Computed values

At the optB88-vdW//rev-vdW-DF2 level, MoOCl3(a) → MoCl3(a) + O(a) on the Mo(110) surface with a preadsorbed aluminum density of 14.3 atoms/nm² (supercell area of 1.12 nm²) (remark: the same calculation in rev-vdW-DF2 missed its lab check on clean surfaces' barriers; further bonds break past the saddle) shows an apparent activation barrier, referenced to the gas-phase reactant of -3.26 eV and a ΔETS relative to the clean surface (gas-phase reference for both) of 1.49 eV.
At the RPBE//rev-vdW-DF2 level, the breakup of surface-bound HCOOH into adsorbed HCO and OH fragments on the (0001) face of ruthenium already carrying 5.9 CH3 per square nanometer (supercell area of 1.02 nm²) (remark: any barrier to entering the layer is left out) shows an apparent activation barrier, referenced to the gas-phase reactant of 0.62 eV.